Computed values

monoclinic ordered Na0.25Li1.75O (Cm, monoclinic) | PBE (remark: doubtful) | direction-averaged hole mass m_h (harmonic mean) 3.008 m0